DFT results

We ran r2SCAN on orthorhombic SnInLa2 (space group Amm2, #38) and found that its magnetic moment per atom is 0.2 μB/atom.